Calculated properties

At the GGA-PBEsol level, the Ti<sub>Zr</sub> defect in Hf<sub>2</sub>ZrCN<sub>2</sub> (space group I4/mmm) (on 1 of 5 sublattice sites) shows a ΔE<sub>sub</sub> of 0.1 eV.

At the r²SCAN level, MgCu2-type DyAl<sub>2</sub> (remark: doubtful) shows a near-Fermi-level density of states (DOS, window half-width ≈ 0.4 eV) of 2.349 states/eV per atom and a spin polarization ratio near the Fermi energy of -79.64 %.